Calculated properties

formula; symmetry; case; theory; remark; total magnetic moment per atom [μ_B/atom]; experiment
Ni3Al; Fm-3m; on the lattice of Ni3Sn; PBE; -; 0.00; unstrained Ni3Al (L12, Pm-3m): saturation moment per atom 0.0575 μB
L12 Fe3Ni; Pm-3m; ε_[001] = +1%, uniaxial; WC; -; 1.44; -
Fe3TlTe3; P6_3/m; +2.4% [0001] uniaxial strain, lateral dimensions fixed; PBE; -; 0.89; -
Fe3Pt2Pd3Ag4; P2/m; -; r2SCAN; not the ground state; 0.98; -
ZrVS4; P-3m1; -; LDA; -; 0.17; -
MnIrSi; Pnma; at the lattice parameters of MnCoSi; PBE; -; 0.81; -
MnBO3; R-3c; -; r2SCAN; -; 0.80; -
KNa4CrO4; Pmn2_1; -; r2SCAN; -; 0.30; -
Na2CuF4; P2_1/c; -; PBEsol; -; 0.14; -
CoBi2GeO6; R3; (0001) plane strained biaxially by -2.25%; LDA; -; 0.30; -
Pb2BiVO6; P4/mmm; at p = 3 GPa; PBEsol; not the ground state; 0.10; -
FeGeSi; Fmmm; +3% (001) biaxial strain, out-of-plane dimension fixed; PBEsol; -; 0.00; -